Simulation summary

| formula | case | theory | remark | anharmonic wavenumber (Morse estimate) [cm-1] |
|---|---|---|---|---|
| OH-terminated α-cristobalite SiO2(101) with 4.9 single Si-OH groups per nm² | band of the O-H stretch of weakly hydrogen-bonded OH bonded to Mg and Si (one mode per cell) at the reacting site after the step Mg-O-H* + HfCl4 → Mg-O-HfCl3* + HCl (earlier: MgCp2 binds at O-H and loses Cp as CpH, then H2O replaces the grafted group's Cp with OH, releasing CpH), simulation cell of 1.6 nm² | r2SCAN+rVV10 | such values missed their lab check in r2SCAN+rVV10; the product may have lower forms; rough for a hydrogen-bonded group | 3380 |